DFT results

wurtzite beryllia, beryllium-vacancy-assisted migration of beryllium-site sodium, path: the lowest for long-range travel within one plane, charge -3
functional: HSE06 hybrid DFT
remark: the pair may not be bound; not checked against measurements
E_mig: 1.92 eV
migration volume ΔV_m = ∂E_m/∂P: 2.0 Å^3
strain derivative of the migration barrier for biaxial strain in the (001) plane (tensile positive): -96 meV/%
min. dE_m/dε over orientations (uniaxial stress ∥ [100], tensile ε > 0): -86 meV/%
highest change in migration barrier per unit tensile strain over all orientations, uniaxial stress along [100]: 4 meV/%

reaction Ni(iPr-dad)2* → Ni(CH3CH(CH3)NCHCHNC(CH3)CH3)(iPr-dad)* + H* on Ni/Si-terminated NiSi(111) precovered with 0.6 iPr-dad per nm², 1.54 nm² cell, iPr-dad: 1,4-diisopropyl-1,4-diazabutadiene
functional: RPBE//rev-vdW-DF2
transition-state energy relative to that on the clean surface, both referenced to the gas phase: 1.34 eV

initially clean amorphous InGaZnO4 after adsorption of 3.4 HF/nm², 1.16 nm² cell
functional: r2SCAN+rVV10
remark: a rebuilt layer, which a real surface needn't reach; one patch of a glass that a learned potential made
⟨q_Bader⟩ before modification, surface Ga sites taking up 1 added F: 1.91 e
mean QTAIM (Bader) atomic charge of surface Ga in the modified surface, 1 added F attached: 1.99 e
pre-modification average Ga–O back-bond distance (bonds that remain unbroken) at surface Ga sites that bind 1 added F: 1.878 Å
final mean length of surviving Ga–O back bonds at surface Ga coordinated by 1 added F: 1.838 Å

Si(111), with one Cl on each top Si atom, etch step F(g) → F (on the site's own Si), with none of the surface's bonds parted (the first reaction of F• near the Si-Si back bond of (*Si)3SiCl), 1.15 nm² cell
functional: RPBE//r2SCAN+rVV10
remark: r2SCAN+rVV10 missed its lab check on barriers; another bond may react more easily; its electronic state is in doubt; semilocal DFT tends to lower or remove radicals' barriers; the etchant has already bound at the start; the saddle may be that of another motion
energy barrier from the start of the reaction path: 0.28 eV
TS energy relative to separated reactants: -2.22 eV